* NbYON₂ (space group P1, no. 1): DFT (r2SCAN) electron DOS mass mde 1.7 m0, effective density of states at the conduction band edge at room temperature 5.3e+19 cm^-3, energy difference between the first and second conduction bands 0.00 eV, mh* 1.6 m0, density of states effective mass of holes 1.9 m0, VB effective density of states at room temperature 6.4e+19 cm^-3
* CrTl₂KBr₆ (space group R3̄, no. 148): r2SCAN+U+rVV10 K 3p PDOS per atom integrated over occupied states 6.0, VBM-referenced center of mass of the occupied K 3p partial DOS -12.49 eV, Tl 6s PDOS per atom integrated over occupied states 2.0, VBM-referenced center of mass of the occupied Tl 6s partial DOS -3.51 eV, Tl 6p PDOS per atom integrated over occupied states 0.8, Cr 3d PDOS per atom integrated over occupied states 4.5
* Ag₃K₂CsSb₂ (space group R3̄m, no. 166): r2SCAN+rVV10 bandgap pressure coefficient αP -121 meV/GPa, calculated band-gap deformation potential dE_g/d ln V 2.82 eV, calculated direct-gap volume deformation potential aV 2.82 eV, B 23.4 GPa
* Sn₃Ir₄Sr₂Sb (space group P4̄m2, no. 115): DFT (r2SCAN) formation energy -0.54 eV atom⁻¹
* Ga₅Rh₆V (space group Cmmm, no. 65): DFT (r2SCAN) V 3d PDOS per atom integrated over occupied states 3.7, vanadium 3d band centre (filled states only, Fermi level at zero) -1.84 eV, Rh 4d PDOS per atom integrated over occupied states 8.4, rhodium 4d band centre (filled states only, Fermi level at zero) -3.24 eV, Ga 4s PDOS per atom integrated over occupied states 1.0, gallium 4s band centre (filled states only, Fermi level at zero) -8.16 eV
* Bi₂PtY₅ (space group Pnma, no. 62): r2SCAN+rVV10 Y 4d partial density of states at the Fermi level per eV per Y atom 0.60, Pt 5d partial density of states at the Fermi level per eV per Pt atom 0.088, Bi 6s partial density of states at the Fermi level per eV per Bi atom 0.008, Bi 6p partial density of states at the Fermi level per eV per Bi atom 0.075
* CrCu₃Tl₂F₁₂ (space group C2/m, no. 12): r2SCAN+U Cu spin moment magnitude (with SOC) 0.80 Bohr magnetons, Cr spin moment magnitude (with SOC) 1.64 Bohr magnetons, total spin magnetization with SOC 1.00 μB per formula unit
* GaBiSr₂O₅ (space group Cmc2₁, no. 36): DFT (r2SCAN) energy separation ΔE to the next valence band 0.00 eV
* Co₁₂TmB₆ (space group R3̄m, no. 166): DFT (r2SCAN) μ_net without 4f moments 9.57 μB per formula unit, magnetization μ₀M without 4f moments 0.61 T, P(EF) in % without 4f magnetic moments -31
* Pt₃Ni₂O₈ (space group C2/m, no. 12): r2SCAN+U bandgap pressure coefficient αP 15.1 meV/GPa, calculated band-gap deformation potential dE_g/d ln V -2.05 eV, calculated direct-gap volume deformation potential aV -1.94 eV, logarithmic derivative of the magnetic moment with respect to volume 0.04, B 135 GPa
* Nb₃BaTe₃ (space group P2₁/m, no. 11): r2SCAN+rVV10 calculated band gap including spin-orbit coupling 0.00 eV
* Ag₃MnI₆O₁₈ (space group P1̄, no. 2): hybrid DFT (HSE06) calculated minimum vertical gap between the valence and conduction bands 2.50 eV, calculated band gap including spin-orbit coupling 2.41 eV
* Np₃Se₄ (space group I4̄3d, no. 220): DFT (r2SCAN) average atomic basin volume of neptunium from Bader analysis 21.7 Å^3, average atomic basin volume of selenium from Bader analysis 27.6 Å^3
* InNiCoSc (space group F4̄3m, no. 216): DFT (r2SCAN) reflectance dip wavelength 660 nm, dip reflectance 50 %
* GaZn₂MgSr (space group Imm2, no. 44): DFT (r2SCAN) density of states at the Fermi energy 0.51 per eV per atom
* RuCu₂BiO₆ (space group C2/c, no. 15): r2SCAN+U zz component of the Bi electric-field-gradient tensor in its principal axis system -57.1 ×10²¹ V/m², η of the EFG at Bi 0.72, modulus of the bismuth nuclear quadrupole coupling e²Qq/h 583 MHz, highest nuclear quadrupole resonance frequency of bismuth 93.0 MHz, zz component of the Cu electric-field-gradient tensor in its principal axis system -14.3 ×10²¹ V/m², η of the EFG at Cu 0.48
* LaY2SnN (space group P4/mmm): DFT (r2SCAN) average atomic basin volume of lanthanum from Bader analysis 23.2 Å^3, average atomic basin volume of yttrium from Bader analysis 17.8 Å^3, average atomic basin volume of tin from Bader analysis 44.0 Å^3, average atomic basin volume of nitrogen from Bader analysis 15.7 Å^3
* ScSe₃ (space group Cmcm, no. 63): r2SCAN+rVV10 absorption cross section per unit volume of a small sphere in water from 400 to 700 nm 18 μm²/μm³, absorption cross section per unit volume of a small sphere in water from 700 to 1350 nm 1.2 μm²/μm³
* MgIrPtB (space group Amm2): DFT (r2SCAN) NN Ir–B separation 2.18 Å, NN Pt–B separation 2.22 Å, NN Mg–Pt separation 2.78 Å
* CsYHgSe3 (space group Cmcm): r2SCAN+rVV10 elastic constant C44 12.1 GPa, elastic constant C55 20.2 GPa, elastic constant C66 16.1 GPa
* AlBiS₃ (space group P2₁/c, no. 14): r2SCAN+rVV10 formation energy -0.81 eV atom⁻¹
* NiSr₂ (space group C2/m, no. 12): r2SCAN+rVV10 calculated band-gap energy 0.00 eV
* MnAgP₂S₆ (space group C2, no. 5): r2SCAN+rVV10 zz component of the Ag electric-field-gradient tensor in its principal axis system -1.82 ×10²¹ V/m², η of the EFG at Ag 0.29, zz component of the Mn electric-field-gradient tensor in its principal axis system 1.88 ×10²¹ V/m², η of the EFG at Mn 0.55, modulus of the manganese nuclear quadrupole coupling e²Qq/h 15.0 MHz, highest nuclear quadrupole resonance frequency of manganese 4.29 MHz
* Ni₂MgGe₂ (space group I4/mmm, no. 139): DFT (r2SCAN) elastic constant C11 144 GPa, elastic constant C12 73.9 GPa, elastic constant C13 105 GPa, elastic constant C33 187 GPa, elastic constant C44 12.9 GPa, elastic constant C66 -0.1 GPa